* 4H-silicon carbide, vanadium at the silicon position neighboring gallium at the silicon position, 4H polytype, charge 0, on the Si site with 4 C at 1.89 to 1.90 Å and the Si site with 4 C at 1.88 to 1.89 Å, atom: V with 4 C at 1.87 to 1.94 Å, part of the defect: PBEsol ΔSCF on r²SCAN geometries (remark: such values missed their lab check, which had only other elements; less sure, as charge may have moved towards the hole) core-level V 2p binding-energy shift relative to vanadium (V, not a vacancy) on Si's site at charge +1 -0.51 eV